Computed values

crystal & space group & system & method & remark & result \\
\hline
monoclinic Sr$_{4}$Li$_{4}$As$_{3}$P & Pm, monoclinic & P = 2 GPa & PBEsol+D3(BJ) & - & directionally averaged hole effective mass (harmonic mean) 0.299 m_e \\
orthorhombic Mg$_{2}$Cd$_{3}$S$_{4}$Se & Imm2, orthorhombic & - & r2SCAN & - & directionally averaged hole effective mass (harmonic mean) 0.502 m_e \\
orthorhombic Ga$_{2}$Ca$_{2}$O$_{5}$ & Ima2, orthorhombic & under biaxial strain of +2% in the (001) plane & rSCAN & doubtful & directionally averaged hole effective mass (harmonic mean) 1.057 m_e \\
monoclinic C$_{2}$H$_{8}$AtN & C2/m, monoclinic & - & r2SCAN+D3(BJ) & - & directionally averaged hole effective mass (harmonic mean) 1.521 m_e \\
tetragonal TiBa$_{2}$O$_{3}$F$_{2}$ & P4/nmm, tetragonal & - & PBEsol & - & directionally averaged hole effective mass (harmonic mean) 1.555 m_e \\
tetragonal Ba$_{4}$AsTe$_{2}$I & I4/mmm, tetragonal & using the Ba$_{4}$SbTe$_{2}$I cell parameters & mBEEF & - & directionally averaged hole effective mass (harmonic mean) 0.694 m_e \\
trigonal Hf$_{3}$S$_{5}$Te & P31m, trigonal & - & LAK & - & directionally averaged hole effective mass (harmonic mean) 0.488 m_e \\
beta-Zn2V2O7 & C2/m & +3.6% shear strain between [010] and [100] & PBEsol & doubtful: it relaxed to a cell whose proportions differ from the given one's by over 8% & directionally averaged hole effective mass (harmonic mean) 2.437 m_e; E$_{strain}$ 1.056 meV/atom; tangential stress 0.760 GPa \\